formula	symmetry	system	method	remark	substitution energy [eV]
Al$_{4}$CuRh	#97	Li atom occupying a Cu lattice site, 1 in 4	GGA-PBE	doubtful: it includes the strain energy of another functional's geometry	0.5